Computed values

Al2GaSb3 in Cc, #9 | r2SCAN+rVV10 | magnetic moment 0.00 μB/atom